Compound & Case & Functional & Remark & Result \\
\hline
reaction Mo(C6H6)2* + O* → Mo(C6H6)* + cyclo[CH(O)CHCHCHCHCH]* on Mo(321) & - & rev-vdW-DF2 & this method puts whole depositions too far uphill; an adsorbate's ring lies on the surface, and has nearly left its metal & surface reaction energy ΔE, each adsorbate in its own cell 0.85 eV \\
SiClF(a) → SiF(a) + Cl(a) on CoSi$_{2}$(110)-Co/Si & - & rev-vdW-DF2 & not checked against measurements & surface reaction energy ΔE, each adsorbate in its own cell -0.40 eV \\
Si$_{0.5}$Ge$_{0.5}$(100)-2×1 with one F saturating the dangling bond of each dimer atom & etch step (*Ge)(*Si)(*SiF)GeF + H(g) → (*Ge)(*SiF)GeHF + *Si• (H• breaking the Ge-Si back bond, from the Ge side), at a site with one Ge that starts bonded to F at 1.75, Si at 2.40, Si at 2.47 and Ge at 2.44 Å, whose 2.40 Å bond breaks, 1.22 nm² cell & RPBE//r2SCAN+rVV10 & not checked against measurements; one random arrangement of the alloy & E$_{rxn}$ (product minus isolated reactants) -0.90 eV; reaction energy from separated reactants to product at the most favorable site found -1.00 eV \\
the reaction Al(CH3CH(CH2)CH3)3I* → Al(CH3CH(CH2)CH3)3* + I* on Al/Cu-terminated θ-CuAl2(101) & - & optB88-vdW//rev-vdW-DF2 & this method puts whole depositions too far uphill & surface reaction energy ΔE, each adsorbate in its own cell -0.23 eV \\
hydroxylated hexagonal La2O3(0001), with 10.0 OH per nm² & etch step HCl(g) → Cl (on 2 La) + H (on 1 OH) (HCl splitting its H-Cl bond, starting over La and O), 1.20 nm² cell & rev-vdW-DF2//r2SCAN+rVV10 & not checked against measurements; the surface has many forms, and lower ones may exist; the surface is metastable, as it has a lower form & E$_{rxn}$ (product minus isolated reactants) -1.44 eV \\
the reaction C2H5* → C2H4* + H* on Si-terminated Mo5Si3(110) & - & RPBE//rev-vdW-DF2 & not checked against measurements & surface reaction energy ΔE, each adsorbate in its own cell -0.24 eV \\
α-cristobalite SiO2(101) with 4.9 single silanols per nm² & reaction O-AlMeCl* + OH → O-AlCl(OH)* + Me (ligand's substitution by a radical; following O-H* + AlMe2Cl → O-AlMeCl* + CH4; the grafted Al is bonded to one O and one OH of the surface), 1.63 nm² cell & HSE06-D3(BJ)//r2SCAN+rVV10 & not checked against measurements & reaction energy from separated reactants to separated products -1.81 eV; overall reaction energy at the best site found, separated reactants to separated products -2.01 eV; reaction energy from separated reactants to adsorbed products, before desorption -1.95 eV; energy required to desorb the gaseous product 0.14 eV \\
Si-rich a-SiN:H with 13 at.% H (Si$_{52}$N$_{56}$H$_{16}$ model) & reaction Si-H + HBr → Si-Br + H2 of one molecule with one Si-H bond, mean over 3 typical bonds & PBE0-D3(BJ) on r2SCAN+rVV10 geometries & the same calculation in r2SCAN+rVV10 missed its lab check on reaction energies; the glass is a bond-switching model & ΔE$_{r}$ (free gas + empty glass → reacted glass + free gaseous byproduct, < 0 if favorable) -0.61 eV \\